ErTlSe₂ in R3̄m
functional: DFT (PBEsol)
magnetic moment per atom: 0.70 μB/atom

InGaAl₄P₆ in C222, -1.5% [010] uniaxial strain
functional: HSE06@PBE
calculated energy gap: 2.23 eV